Simulation summary

* Zn2V2O7 (P-1): a fit to the RPA's screening (on r2SCAN's bands) inverse screening length μ 1.35 Å⁻¹
* BeSiO3 (P21): HSE06 hybrid DFT calculated energy gap 7.6 eV
* YAlO3 (yttrium aluminum oxide) (Pnma): r2SCAN meta-GGA equilibrium crystal shape (ECS) elongation 1.06, Wulff shape flatness 1.02, Wulff area fraction of the main facet family 52 %, weighted surface energy of the Wulff shape 1.70 J m-2, formation energy at a particle size of 5 nm -3.500 eV/atom, sphericity (Wulff construction) 0.938
* Ti2TcAl (Fm-3m): r2SCAN meta-GGA weighted surface energy of the Wulff shape 2.21 J m-2, Wulff shape flatness 1, equilibrium crystal shape (ECS) elongation 1, sphericity (Wulff construction) 0.96, formation energy at a particle size of 5 nm -0.256 eV/atom
* Pb4ZnTiNb2O12 (Pma2), NSP calculation: r2SCAN meta-GGA heat of formation -2.2 eV/atom
* V2CP MAX phase(10-12): r2SCAN meta-GGA surface energy σ 2.2 J m-2
* NaLi2Sb (sodium lithium antimonide) (Fm-3m): r2SCAN+rVV10 ρ_calc 3.38 g cm⁻³, ΔE vs. competing phases -15 meV/atom, cohesion energy 2.49 eV/atom
* CuCd2GaTe4 (I-42m): HSEsol magnetic moment per atom 0.0 μ_B/atom
* CaSc2Te4 (R-3m): r2SCAN meta-GGA ρ_calc 4.82 g cm⁻³, ΔE vs. competing phases 55 meV/atom, cohesion energy 4.27 eV/atom
* ZnTe (zinc telluride): DD-r2SCANH with spin-orbit coupling calculated energy gap 2.2 eV; vs experiment: band gap = 2.26 eV (cubic, 300 K)
* Fe4Ni15Sn (P4/mmm): r2SCAN meta-GGA shear modulus G 99 GPa, E-modulus 256 GPa
* HgCd2O3 (mercury cadmium oxide) (R-3m), Ni interstitial defect: r2SCAN meta-GGA ΔV_rel(Ni_i) 15.2 Å³, change in total magnetization of the cell upon insertion of one Ni atom 1.02 μ_B
* Sr(N3)2 (Fddd): r2SCAN meta-GGA magnetic moment per atom 0.0 μ_B/atom
* Na3Sr3GaAs4 (sodium strontium gallium arsenide) (P63mc): r2SCAN+rVV10 B0 38 GPa
* Zr6CoSb2 (zirconium cobalt antimonide) (P-62m): r2SCAN meta-GGA magnetic moment per atom 0.0 μ_B/atom
* Mg2CdSe3 (Cc): HSE06 with spin-orbit coupling linear spin-splitting coefficient at the conduction band minimum (HSE06) 0.01 eV Å, relative weight of the Rashba component in the HSE06 conduction-band-edge spin texture 0.00 %, ΔE_valley (VBM, HSE06) 0.000 meV, difference between the minimum direct gap and the fundamental gap (HSE06+SOC) 0.00 eV
* MgHg2Cd2Se5 (I-4m2), (001) surface: r2SCAN+rVV10 surface energy σ 0.2 J m-2
* In15Ge16ReTe48 (C2): r2SCAN+rVV10 B0 27 GPa
* MgSb2O6 (P42/mnm): derived from a search for surface states (r2SCAN) (remark: may differ on a face or cut of like energy) surface-to-bulk band gap ratio (semilocal DFT) 50 %
* Ti3InN (Pm-3m), (100) surface: RPBE (remark: on the Ti2N side of (100), next to Ti) activation barrier Ea for N2(ads) dissociation calculated with the RPBE functional 0.76 eV, E_ads(dissociated N2, adjacent fragments, RPBE) -1.91 eV
* Y3Pd2 (R-3): r2SCAN meta-GGA B0 71 GPa
* Y4HfN5 (C2/m), (201) surface: r2SCAN meta-GGA surface energy σ 1.6 J m-2
* Zn2SiO4 (R-3), Si-site In: r2SCAN, against HSE06's band edges acceptor transition level relative to the valence band maximum 1.95 eV, defect PL peak position 1.93 eV, classical barrier for nonradiative carrier capture 0.97 eV
* HfTi3C4 (hafnium titanium carbide) (Cmmm): r2SCAN meta-GGA shear modulus G 191 GPa, E-modulus 458 GPa
* Cu2MgSn3S8 (copper magnesium tin sulfide) (R-3m): r2SCAN+rVV10 mean atomic volume 20 Å^3/atom
* Sc-Mn-Al compound ScMn2Al5 (I4/mmm), NSP calculation: r2SCAN meta-GGA B0 115 GPa
* U8AlSb8Te7 (I4mm): r2SCAN+rVV10 ρ_calc 9.08 g cm⁻³, ΔE vs. competing phases 98 meV/atom, cohesion energy 4.59 eV/atom, density of states at the Fermi energy 0.53 per eV per atom
* BaSn3S4 (barium tin sulfide) (Cm): r2SCAN+rVV10 mean atomic volume 26 Å^3/atom
* LaFeB (lanthanum iron boride) (P4/nmm): r2SCAN meta-GGA max. atomic moment 1.84 μ_B, Js 0.00 T, magnitude of the spin polarisation P at the Fermi energy 0.00 %, magnetic energy difference ΔE = E_other − EFM (lowest-energy other order) -16 meV per magnetic atom
* CaGa10O16 (R3m), (0001) surface: r2SCAN meta-GGA surface energy σ 0.9 J m-2
* Y3Sc2Ge3 (yttrium scandium germanide) (P63/mcm), (0001) surface: r2SCAN meta-GGA surface energy σ 1.2 J m-2
* Zr-Pd-Au compound ZrPd4Au4 (I4/mmm): r2SCAN meta-GGA shear modulus G 51 GPa, E-modulus 139 GPa